Crystal	Space group	Functional	Remark	Result
monoclinic LuAlF₆	C2/m, monoclinic	r2SCAN meta-GGA	-	ΔHf -4.10 eV per atom
monoclinic BiSbO₃	Cc, monoclinic	r2SCAN+rVV10	-	pressure dependence of the mean index of refraction d⟨n⟩/dP 40.53 10⁻³ per GPa; max. stress optical coefficient (SOC) 22.68 per TPa; highest AO figure of merit for longitudinal acoustic waves 108.19 10⁻¹⁵ s³/kg; largest Brillouin scattering figure of merit n⁷p²/ρv 1261 10⁻⁹ m² s/kg
orthorhombic ordered Mg₀.₈Zn₀.₂PtGe	Pnma, orthorhombic	r2SCAN meta-GGA	-	density 9.92 g/cm^3; energy relative to competing phases 26 meV atom⁻¹; E_coh per atom 4.32 eV per atom; N(EF) 0.30 per eV per atom
trigonal RbPd₂Se₃	P3̄m1, trigonal	r2SCAN+rVV10	without LO-TO splitting	maximum zone-center phonon frequency (no LO-TO splitting) 248 cm^-1